Simulation summary

bare W(110) versus hydroxylated wurtzite ZnO(0001), with 5.6 bridging OH per nm², initial uptake of tetrakis(dimethylamido)hafnium after the inhibitor (dimethylamino)trimethylsilane (100 Pa; a layer with a one-molecule gap in each cell wherever it stays), partial pressure of the precursor: 10 Pa; transition-state theory on r²SCAN+rVV10 (no better than guessing on published processes) (remark: this method missed its lab check on sticking probabilities; first steps on ideal surfaces, not a film's selectivity; this approach missed its lab check on selectivity; uptake on W(110) may be too high); decadic logarithm of the uptake rate ratio r(W(110))/r(ZnO) at 350 °C: 0.0